SrHgAs (P-6m2, #187)
functional: r²SCAN
E$_{f}$: -0.68 eV per atom

BiO$_{2}$ (P4$_{2}$/mnm, #136)
functional: r²SCAN
bulk modulus: 137 GPa

TiPt$_{2}$Al (Fm-3m, #225)
functional: RPA@r²SCAN
E$_{f}$: -0.93 eV per atom

CrRh$_{2}$Ge (I4/mmm, #139)
functional: DFT-LDA
cell volume per atom: 13.0 Å³ per atom

Hf$_{2}$Sn$_{3}$Se$_{10}$ (C2/m, #12)
functional: HSE06+D3(BJ)
theoretical E$_{g}$: 0.43 eV

Ti$_{6}$ZnSn (P4/mmm, #123), +1.5% (001) biaxial strain, out-of-plane dimension fixed
functional: PET-MAD-S 1.6 (machine-learned potential)
energy relative to the unstrained structure: 4.867 meV per atom
⟨σ$_{∥}$⟩ (tension positive): 2.986 GPa

Na2TlInCl4 (Imma)
functional: GGA-PBEsol
cell volume per atom: 26.5 Å³ per atom

MoAg (Pmma, #51)
functional: HSE
near-Fermi-level density of states (DOS, window half-width ≈ 0.2 eV): 0.578 states/eV per atom
mean carrier speed at the Fermi energy: 5.576 10⁵ m/s

Pb$_{5}$S$_{2}$SeTe$_{2}$ (I4mm, #107), (110) plane strained biaxially by +1%
functional: r²SCAN
cell volume per atom: 31.9 Å³ per atom

Ge$_{4}$Si$_{7}$C (Pm, #6)
functional: r²SCAN
mean distance d$_{avg}$ of the 4 nearest atoms from the Ge site: 2.364 Å

Gd3Cu8Ga4 (P63mc)
functional: PBE+U
length of lattice vector a: 8.838 Å
c-axis length: 7.391 Å

Cu$_{2}$As$_{2}$O$_{7}$ (C2/m, #12), uniaxially strained by -1.6% along [001]
functional: GGA-PBEsol
magnetization M: 0.16 μ_B/atom

MoPt$_{4}$S$_{6}$Se$_{4}$ (P3m1, #156)
functional: rev-vdW-DF2
near-Fermi-level density of states (DOS, window half-width ≈ 0.4 eV): 0.292 states/eV per atom

CuSO$_{4}$ (I-4, #82)
functional: r²SCAN
remark: doubtful: the cells may be in different spin or electronic states, so their differences needn't come from the stated change
magnetization M: 0.17 μ_B/atom

BaMnZnF$_{6}$ (P312, #149)
functional: HSE
magnetization M: 0.56 μ_B/atom

Hg$_{3}$SSe$_{2}$ (P3m1, #156), uniaxially strained by -2% along [0001]
functional: MACE-MPA-0 (machine-learned potential)
energy relative to the unstrained structure: 1.958 meV per atom
uniaxial stress σ (positive in tension): -1.034 GPa

C6H3Cl3 (C2/c), at 1 GPa
functional: r²SCAN+D3(BJ)
cell volume per atom: 13.3 Å³ per atom

Sr$_{4}$Sn$_{3}$O$_{10}$ (I4/mmm, #139)
functional: HSE
theoretical smallest direct gap: 4.035 eV

Zr$_{3}$Ta$_{4}$C$_{7}$ (R3m, #160), (0001) plane strained biaxially by -3%
functional: GGA-PBEsol
cell volume per atom: 11.2 Å³ per atom

Y$_{7}$Ni$_{2}$TeSe (Imm2, #44), uniaxially strained by +1% along [001]
functional: r²SCAN+rVV10
cell volume per atom: 25.4 Å³ per atom

Ga4B3As7 (R3)
functional: MACE-MPA-0 (machine-learned potential)
minimum optical phonon frequency ω$_{min}$ at the Γ point (imaginary modes negative): 77.21 cm^-1

MgGaScSe2STe (P1)
functional: SG4
harmonic average of the effective mass of holes over crystal directions: 1.030 m_0

TaNb$_{2}$W$_{5}$ (Amm2, #38)
functional: r²SCAN
cell volume per atom: 16.6 Å³ per atom

TiNbCo6 (Fm-3m)
functional: vdW-DF2
Poisson's ratio (Hill): 0.270
isotropic aggregate V$_{P}$: 6.340 km/s
v$_{t}$ (polycrystal): 3.557 km/s
elastic-constant Debye temperature T$_{D}$: 508.5 K

AgCuAlInSe4 (I-4)
functional: GGA-PBEsol
G$_{H}$: 19.95 GPa
VRH-averaged elastic modulus E: 54.16 GPa
single-crystal elastic constant C11: 79.72 GPa
single-crystal elastic constant C12: 56.38 GPa
single-crystal elastic constant C13: 54.58 GPa
single-crystal elastic constant C33: 79.39 GPa

CaCePd2As2 (Pmma)
functional: GGA-PBEsol
cell volume per atom: 20.3 Å³ per atom

HfZr$_{4}$MoSi$_{4}$ (P4/m, #83)
functional: MACE-MPA-0 (machine-learned potential)
minimum optical phonon frequency ω$_{min}$ at the Γ point (imaginary modes negative): 78.23 cm^-1

Co$_{4}$Ni$_{3}$Ir (P2/m, #10)
functional: SCAN+rVV10
theoretical E$_{g}$: 0.00 eV

CrB-type VB (Cmcm)
functional: DFT-LDA
near-Fermi-level density of states (DOS, window half-width ≈ 0.2 eV): 0.308 states/eV per atom
mean carrier speed at the Fermi energy: 4.011 10⁵ m/s

Pd$_{2}$NiSn$_{4}$ (R-3m, #166), uniaxially strained by +3% along [1-100]
functional: HISS
theoretical E$_{g}$: 0.00 eV

C$_{14}$H$_{4}$Se$_{12}$ (P-1, #2), lattice parameters set to C$_{14}$H$_{4}$S$_{12}$ values
functional: HSEsol+SOC
theoretical smallest direct gap: 1.401 eV

NbCo$_{7}$ (Fm-3m, #225)
functional: GGA-PBEsol
E$_{f}$: 0.00 eV per atom